Calculated properties

tetragonal hafnium oxide ((001) biaxial strain, ε = -1%) was studied in DFT-PBE, where its out-of-plane strain ε$_⊥$ for the (001) orientation equals 0.441 %.
Ca2CoAg (P4/mmm) (+1% biaxial strain in the (001) plane) was studied in DFT-PBEsol, where its out-of-plane strain ε$_⊥$ for the (001) orientation equals -1.298 %.
Within DFT-PBEsol, NbZrO$_4$ (P-4m2, No. 115) ((001) biaxial strain, ε = -1.2%) is found to have an out-of-plane strain ε$_⊥$ for the (001) orientation of 0.651 %.
Within DFT-PBE, PZT 50/50 (Pb$_2$ZrTiO$_6$) (P4mm, No. 99) ((001) biaxial strain, ε = -1%) is found to have an out-of-plane strain ε$_⊥$ for the (001) orientation of 3.058 %.